* Ni3Al (Pm-3m), L12 structure, in tension along [110], other stresses relaxed: GGA-PBEsol magnetic moment (per 4-atom cell, at 0% tensile strain) 0.72 μB, magnetic moment (per 4-atom cell, at 1% tensile strain) 0.72 μB, magnetic moment (per 4-atom cell, at 2.5% tensile strain) 0.71 μB, magnetic moment (per 4-atom cell, at 5% tensile strain) 0.62 μB, magnetic moment (per 4-atom cell, at 6.2% tensile strain) 0.54 μB, magnetic moment (per 4-atom cell, at 7.5% tensile strain) 0.39 μB
* amorphous mixed oxide of indium, gallium and zinc in the atomic proportions 5:1:6, O atom (bonded to 2 In and 2 Zn at 2.06 to 2.20 Å), defect-free, quenched sample 5: r²SCAN (remark: such values missed their lab check; a learned potential made the glass) quadrupole coupling C_Q of ¹⁷O 4.95 MHz, field-gradient asymmetry η 0.37
* monoclinic HfO2 (P21/c), C on O's site next to Nb on Hf's site, in its lowest form at each charge: r²SCAN (remark: the supercell may bias an open shell's anisotropy; not checked against measurements) slope of the formation energy with tensile biaxial strain in the (001) plane (charge -2, Fermi level at the valence band top) -109 meV/%, slope of the formation energy with tensile strain under uniaxial stress along [100] (charge -2, Fermi level at the valence band top) -120 meV/%
* atomic F adsorbed on Al-terminated NiAl(100): detailed balance with unit sticking on RPBE//rev-vdW-DF2 (remark: the same calculation in rev-vdW-DF2 missed its lab check on binding energies) log10 of the desorption rate constant in s⁻¹ (200 °C) -44.9, log10 of the desorption rate constant in s⁻¹ (300 °C) -34.6, log10 of the desorption rate constant in s⁻¹ (400 °C) -27.3
* gas-phase dissociative ionization e⁻ + Mn(EtCp)(OH) → Mn(OH)⁺ + EtCp + 2 e⁻: PBE0-D3(BJ)//ωB97X-D3(BJ) (remark: not checked against measurements) thermochemical threshold energy at 0 K 10.58 eV
* WCl on Si-terminated tetragonal WSi2(112) with 12.1 preadsorbed Si atoms/nm², 1.24 nm² cell: r2SCAN+rVV10//rev-vdW-DF2 (remark: the same calculation in rev-vdW-DF2 missed its lab check on clean surfaces) formation energy (against W(s), HCl(g) and H2(g)) -0.82 eV, change in adsorption energy from the clean surface (positive if weaker) 0.34 eV
* amorphous Ga2O3, Ga atom (neighbours O at 1.91, 1.91, 1.95, 1.96, 1.98 and 2.29 Å; nearest metal Ga at 2.88 Å; 2.48 Å from the defect) at interstitial H (charge +1; as a hydroxyl; nearest metals Ga at 2.4 Å, Ga at 2.5 Å, Ga at 2.5 Å, Ga at 2.6 Å and Ga at 3.0 Å): r²SCAN (remark: such values missed their lab check; a learned potential made the glass) quadrupole coupling C_Q of ⁷¹Ga 11.4 MHz, field-gradient asymmetry η 0.69
* reaction Ru(CH2CHCHCH2)(PhEt)* → Ru(CH2CHCHCH)(PhEt)* + H* on Ru(10-15) precovered with 1.2 PhEt per nm², 1.69 nm² cell, PhEt: ethylbenzene: r2SCAN+rVV10//rev-vdW-DF2 (remark: the same calculation in rev-vdW-DF2 missed its lab check on clean surfaces' barriers; it binds differently on the clean surface) energy of the transition state less that on the clean surface, both relative to the gas -0.71 eV
* amorphous mixed oxide of indium, gallium and zinc in the atomic proportions 1:1:4, Zn atom (bonded to 3 O; to 4 O without the defect; 1.80 Å from the defect) at an O vacancy (charge 0; the missing O was bonded to 4 Zn; nearest metals Zn at 1.6 Å, Zn at 1.7 Å, Zn at 1.8 Å, Zn at 1.8 Å and Ga at 3.5 Å): r²SCAN (remark: such values missed their lab check; a learned potential made the glass) quadrupole coupling C_Q of ⁶⁷Zn 9.4 MHz, field-gradient asymmetry η 0.30
* Cu(111) clean surface, reaction OH* → O* + H* (ligand's decomposition on a metal; following H2O → OH* + H), 0.88 nm² cell: r2SCAN+rVV10 (remark: not checked against measurements) activation barrier 1.69 eV, reverse barrier 1.06 eV
* AlN (aluminum nitride), Co_Al, charge 0, spin 2, about Cs symmetry, nucleus: Al with 4 N at 1.89 to 1.90 Å, 3.11 Å from the atom with the most spin, mean of 2 alike: HSE (remark: the isotropic part lacks core polarization) principal ²⁷Al hyperfine value (smallest in size) 2.53 MHz, principal ²⁷Al hyperfine value (middle in size) 3.05 MHz, principal ²⁷Al hyperfine value (largest in size) 5.08 MHz
* Ge (germanium), O_i–V_Ge complex, net spin 1 μB at charge -1 and 0 μB at charge -2: HISS (remark: such barriers missed their lab check, and real ones can be far lower) classical capture barrier from the configuration-coordinate curves (electron capture at charge -1) 0.04 eV, Marcus capture barrier (electron capture at charge -1) 0.03 eV, Marcus capture barrier (hole capture at charge -2) 0.70 eV
* hydroxyl-terminated α-Al2O3(0001) (15.3 μ-OH/nm²), band of the scissor of CH2 bonded to C and Ru (one mode per cell) at the reacting site after the step Ru(dmbd)(CO)3 → Ru(dmbd)(CO)2* + CO (dmbd = 2,3-dimethylbutadiene), 1.4 nm² cell: r2SCAN+rVV10 (remark: such values missed their lab check in r2SCAN+rVV10; the product may have lower forms) harmonic wavenumber 1492 cm-1
* single Co adatom on the Mo_0.75Ta_0.25 top layer of Mo(110): r2SCAN+rVV10 (remark: this method missed its lab check on metal adatoms; functionals disagree on its spin; the added element's arrangement is assumed) adsorption energy from the free atom (negative if bound) -4.329 eV
* Ta2N (ditantalum nitride) (P-31m), Ga impurity, rich limits set by the pure elements or spontaneous vacancies, ignoring other compounds: PBEsol on r2SCAN geometries (remark: not checked against measurements) equilibrium activation energy of diffusion as an interstitial, from its most stable site (Ta-rich) 4.63 eV, equilibrium activation energy of diffusion as an interstitial, from its most stable site (N-rich) 6.21 eV
* monoclinic zirconium dioxide, Au_Zr, charge 0, spin 1/2, about C1 symmetry, nucleus: Zr with 7 O at 2.05 to 2.29 Å, 2.12 Å from the atom with the most spin: HSE (remark: this charge is never the stable one) quadrupole coupling eQVzz/h of ⁹¹Zr -16.8 MHz, field-gradient asymmetry η 0.69, net spin on the atom (in its Voronoi cell) -0.008 electrons, net s spin on the atom (in its PAW sphere) -0.002 electrons, net p spin on the atom (in its PAW sphere) -0.001 electrons, net d spin on the atom (in its PAW sphere) -0.008 electrons